Task: estimate the r²SCAN result for ScMo (space group Imma).
Answer: shear modulus 54.7 GPa, Young's modulus 140 GPa, Poisson ratio 0.28, density 6.10 g/cm³, hydrostatic bulk modulus 107 GPa and universal anisotropy index 0.14

Task: estimate the r²SCAN result for AuCu3-type Pt$_{3}$Nd.
Answer: bulk modulus 170 GPa

Task: estimate the r²SCAN result for AuSc$_{6}$Sb$_{2}$ (space group P$\bar{6}$2m, no. 189).
Answer: bulk modulus 79 GPa

Task: estimate the r²SCAN+rVV10 result for C$_{24}$H$_{22}$Mn$_{3}$N$_{28}$ (space group C2, no. 5).
Answer: hole mass (at 7° from a) 18 m_e and hole mass (along b) 48 m_e

Q: What does r²SCAN give for InRa$_{2}$O$_{3}$Cl (space group P4/nmm, no. 129)?
A: The mean Bader charge (Ra) is 1.59 e, the mean Bader charge (In) is 1.83 e, the mean Bader charge (O) is -1.40 e and the mean Bader charge (Cl) is -0.82 e.

Task: estimate the r²SCAN+rVV10 result for TlAc$_{2}$CaN (space group P4/mmm, no. 123).
Answer: reflectance (450 nm) 44 %, reflectance (550 nm) 44 %, reflectance (633 nm) 47 % and reflectance (650 nm) 47 %

Q: What does r²SCAN give for YBO3 (space group Pnma)?
A: The formation energy is -3.33 eV/atom.

Q: What does r²SCAN give for TiCu$_{2}$Se$_{3}$ (space group C2/m, no. 12)?
A: The calculated band gap is 0.33 eV.

Q: What does r²SCAN give for HfGe (space group Pnma, no. 62)?
A: The colour CIELAB (L*) is 76, the colour CIELAB (a*) is 1, the colour CIELAB (b*) is 4 and the colour CIELAB (C*) is 4.

Q: What does r²SCAN give for MnCrTa$_{2}$ (space group Fm$\bar{3}$m, no. 225)?
A: The formation energy is -0.02 eV/atom.

Task: estimate the r²SCAN result for La3Pd4Sn4 (space group Immm).
Answer: electrons per atom (filled shells, Sn 5s) 1.4, band centre from the Fermi level (filled shells, Sn 5s) -7.76 eV, electrons per atom (filled shells, Sn 5p) 2.6 and band centre from the Fermi level (filled shells, Sn 5p) -3.05 eV

Task: estimate the r²SCAN result for Pt$_{10}$LaCaSb$_{2}$ (space group R$\bar{3}$, no. 148).
Answer: states at the Fermi level 0.67 per eV per atom